Q: What does ωB97M-V//ωB97X-D3(BJ) give for the gas-phase oxidative addition Ru(PF3)4 + HCl → RuHCl(PF3)4 (remark: this method missed its lab check on transition metals' reaction enthalpies)?
A: The ΔH_rxn at 298 K is -187.6 kJ mol⁻¹, the free enthalpy of reaction ΔrG at 100 °C and 1 bar is -129.7 kJ mol⁻¹, the free enthalpy of reaction ΔrG at 200 °C and 1 bar is -113.8 kJ mol⁻¹, the free enthalpy of reaction ΔrG at 300 °C and 1 bar is -98.0 kJ mol⁻¹ and the free enthalpy of reaction ΔrG at 400 °C and 1 bar is -82.3 kJ mol⁻¹.

Task: estimate the r2SCAN result for Ge on Ga's site next to interstitial N in wurtzite GaN (P63mc) (charge +1, C1 but nearly Cs symmetry).
Answer: N–N bond length at the defect 1.339 angstrom and total spin magnetic moment 1 μ_B

Q: What does a mean-field microkinetic model on RPBE//rev-vdW-DF2 (worse than guessing on published processes) give for thermal ALD of Ir on Ir(111) from Ir(CH2CHCH2)(CO)3, then O2 (doses: 10 Pa for 2 s then 100 Pa for 10 s, with 5 s purges) (remark: this model missed its lab check; the model has no sink for the precursor's carbon, so any that stays limits growth; etching; that may be false, as this functional puts deposition too far uphill; etching may be this functional's error)?
A: The net GPC (Ir, 300 °C) is -12000 atoms/nm² and the net GPC (Ir, 400 °C) is -47000 atoms/nm².

Q: What does TASK on r²SCAN geometries give for indium-doped c-ZnS (F-43m) (In on 6.25% of Zn sites, 1.6×10²¹ In atoms per cm³) (periodically doped with neutral impurities, r2SCAN cell parameters from before doping, excluding SOC) (remark: not checked against measurements)?
A: The dopant-induced VB edge shift (host-core reference) is 0.026 eV, the spectral weight retained by the valence band edge is 96 %, the VBM weight on In is 0.7 % and the VBM spin splitting (minority − majority) is 0.032 eV.

Task: estimate the HSE06 result for interstitial O near the interface of ZrO2/SiO2 on Si(001) (0.9 Å into the amorphous SiO2 from interface 1, the upper (001) face of Si against SiO2, bonded to 2 Si at charge +1, bonded to 2 Si at charge -2) (remark: one site in one model; a metastable level; its rebonding leaves an atom further out short of a bond; the defect moves or rebonds away from this site; not converged with the cell's size; this method missed its lab check).
Answer: Et − Ev (0/-1), Si 0.75 eV, (0/-1) charge transition level below the CBM of Si 0.38 eV, ε(0/-1) − E_VBM, a-SiO2 4.64 eV, (0/-1) charge transition level below the CBM of amorphous SiO2 2.83 eV, ε(0/-1) − E_VBM, a-ZrO2 3.84 eV and (0/-1) charge transition level below the CBM of amorphous ZrO2 1.22 eV

Task: estimate the r2SCAN result for migration of the Ag interstitial in NbB2 (P6/mmm, No. 191) (remark: not checked against measurements; the ideal crystal is unstable in this method).
Answer: migration barrier within the (001) plane 3.93 eV, upper bound on the migration barrier for three-dimensional diffusion 4.00 eV, dissolution energy of Ag at the rate-limiting saddle point (reference: bulk silver) 13.40 eV, relative energy of the true interstitial configuration, referenced to the most stable configuration with the atom on a host site 3.83 eV and migration barrier for purely interstitial diffusion, without occupying a host lattice site 0.10 eV

Q: What does r2SCAN give for F migration by the interstitial mechanism in TaB2 (P6/mmm) (at the highest saddle for diffusion within the (001) plane, F next to 2 B) (remark: the real crystal is probably full of vacancies, unlike this ideal one; rough, from a coarse k-mesh)?
A: The relaxation volume is 14.4 Å^3.

Task: estimate the r2SCAN result for a Zn atom (bonded to 4 O; 3.15 Å from the defect) at an O vacancy holding one H (charge +1; as H on metal; the missing O was bonded to 2 Ga and 2 Zn; nearest metals Ga at 1.8 Å, Ga at 2.1 Å, Zn at 2.4 Å, Zn at 2.4 Å and Zn at 3.5 Å) in a-Ga-Zn-O (cation ratio Ga:Zn = 1:1) (remark: not checked against measurements; a learned potential made the glass; without the cell's charged background, about 0.2 eV higher per unit of positive charge; with the core hole its sign may differ).
Answer: initial-state Zn 1s core-level binding energy shift relative to the Zn average in the defect-free film -0.32 eV and initial-state ΔBE(Zn 1s) vs. the same atom without the defect 0.01 eV

Q: What does rev-vdW-DF2 give for the reaction Ru(Me-amd)* → Ru(CH3NC(CH3)NCH2)* + H* on Al/Ru-terminated RuAl(110) (Me-amd: N,N'-dimethylacetamidinate) (remark: this method missed its lab check)?
A: The energy barrier for the surface reaction from the adsorbed initial state is 0.49 eV.

Task: estimate the r2SCAN result for wurtzite CdSe (P6₃mc) with an Cl-for-Se substitution of 6.25%, 1.1×10²¹ per cm³ (neutral dopants in a periodic supercell, undoped r2SCAN+rVV10 lattice parameters) (remark: the same calculation in HSE06 missed its lab check).
Answer: spin–orbit coupling (SOC) correction to the optical mass for rigid-band filling of the pure host to the same electron density 0.0 %

Q: What does r²SCAN+rVV10 give for Hf/Cu(110) (single adatom) (remark: this method missed its lab check on metal adatoms; the adatom is metastable, as it's lower once it enters or rearranges the surface; the adatom is partly embedded, or the surface buckles under it)?
A: The energy of adsorption from the free atom (negative for stable adsorption) is -5.485 eV.

Q: What does PBE0-D3(BJ)/SMD//B3LYP-D4 give for Si–O bond rupture in SiH3-OH on reaction with HF in aqueous medium (microsolvated by 3 extra waters, 1 mol/L etchant, associative route) (remark: this method missed its lab check)?
A: The second-intermediate free energy referenced to the free reactants (adduct, 25 °C) is 9.2 kJ mol⁻¹ and the Gibbs free energy of the product complex relative to the separated reactants at 25 °C is 13.6 kJ mol⁻¹.

Q: What does r²SCAN+rVV10//rev-vdW-DF2 give for the formation of Ni(CH2CHCH2)* and CH2CHCH2* from Ni(CH2CHCH2)2* on the Al/Ni-terminated (110) facet of NiAl already carrying 22.4 Ni adatoms per nm² (cell cross-section 0.94 nm^2) (remark: the same calculation in rev-vdW-DF2 missed its lab check on clean surfaces' barriers; the surface itself rearranges; may include the slab's own magnetism; the layer rearranges into a higher form than its reference, and a lower one may exist; an adsorbed state may be short-lived; the barrier may be too high, as the path starts above the reactants' lowest state; the saddle has no imaginary mode on a rigid slab; the saddle is mainly another motion than the bond's breaking)?
A: The energy barrier for the surface reaction from the adsorbed initial state is 0.42 eV.

Task: estimate the HSE06 result for interstitial O near the HfO2/Si(001) interface (0.6 Å into the Si from interface 1, the upper (001) face of Si against HfO2, bonded to 2 Si at charge 0, bonded to 1 Hf + 1 Si at charge -2) (remark: one site in one model; one charge is only metastable; not converged with the cell's size; its depth differs with its charge; this method missed its lab check).
Answer: Et − Ev (0/-2), Si 2.18 eV, (0/-2) charge transition level below the CBM of Si -1.05 eV, ε(0/-2) − E_VBM, a-HfO2 4.36 eV and (0/-2) charge transition level below the CBM of amorphous HfO2 1.20 eV

Task: estimate the r²SCAN+rVV10 result for one Sr atom on free-standing monolayer GaSe with one Se vacancy in the upper face (remark: this method missed its lab check).
Answer: E_bind at the most favourable binding site, free-atom reference, positive when bound 3.20 eV, saddle-point energy for permeation relative to the free atom -1.55 eV, energy change on moving one Sr atom from the bulk to its most stable site -1.22 eV, ΔETS for passing through the sheet (ref. bulk Sr) 0.43 eV, ΔE at the most stable site, relative to an adatom on the defect-free sheet -1.46 eV and energy at the top of the pass-through path measured from the adatom state on the pristine monolayer 0.19 eV

Task: estimate the ωB97X-D3(BJ) result for gaseous PH2SiH2Cl.
Answer: electric dipole moment 0.68 D